CoNi in Fd-3m by PBEsol => net spin moment 1.11 Bohr magnetons per atom; vs experiment: Co0.5Ni0.5 (alloy, fcc, Fm-3m): saturation moment per atom = 1.173 μB (298 K)